Compound  Space group  Theory  Remark  Direction-averaged hole mass m$_h$ (harmonic mean) [mₑ]
C$_{51}$H$_{33}$Cl$_3$O$_4$S$_4$  P1  MGGAC  -  4.305
RbAlS$_2$  Ama2  r2SCAN  doubtful  2.478
C$_8$H$_{12}$O$_4$  P-1  optB86b-vdW  doubtful  2.554
Y$_3$Sc$_2$GaN$_6$  Pmm2  MVS  -  0.394